compound; symmetry; system; theory; remark; result; measured
trigonal Ba3Mg4Zn2Sb6; P31m, no. 157; -0.8% uniaxial strain along [11-20]; DFT-HSE06; -; "calculated minimum direct band gap 1.235 eV; reciprocal of the direction-averaged inverse hole effective mass 0.217 m_e; strain energy 0.427 meV per atom; uniaxial stress (+ tensile, − compressive) -0.526 GPa"; -
cubic CsCoBr3; Pm-3m, no. 221; -; WC; "not the ground state; doubtful: it includes the strain energy of another functional's geometry"; E_form -0.92 eV atom⁻¹; -
rhombohedral Ba2BiTaO6; R-3, no. 148; at 6 GPa; EV93; -; "strong-absorption onset (α = 10 μm⁻¹) 3.431 eV; R(589 nm) 17.46 %; 589 nm refractive index 2.436; k at 589 nm 0.000; 193 nm refractive index 1.951; k at 193 nm 1.547"; -
cubic hafnium oxide; Pa-3, no. 205; on the lattice of PtO2; DFT-HSE06; -; calculated bandgap 5.77 eV; unstrained HfO2 (phase not stated): band gap = 5.65 eV (indirect)